Computed values

1. pristine Mo(110) compared to a-InGaZnO4 with a surface OH density of 6.9 per nm², initial uptake of MoO2Cl2 with no inhibitor, precursor at 10 Pa: transition-state theory on rev-vdW-DF2//r2SCAN+rVV10 (no better than guessing on published processes) (remark: this method missed its lab check on sticking probabilities; first steps on ideal surfaces, not a film's selectivity; one patch of a glass that a learned potential made; the limits are for a further step that takes 1 s or no time; the slab has a lower form; this approach missed its lab check on selectivity; uptake on InGaZnO4 may be too high; uptake on Mo(110) may be too high) lower limit of log10 of the uptake-rate ratio Mo(110)/InGaZnO4 at 400 °C 0.0, lower limit of log10 of the uptake-rate ratio Mo(110)/InGaZnO4 at 550 °C 0.0, upper bound on log10 of the uptake-rate ratio, Mo(110) to InGaZnO4, at 400 °C 3.5, upper bound on log10 of the uptake-rate ratio, Mo(110) to InGaZnO4, at 550 °C 5.9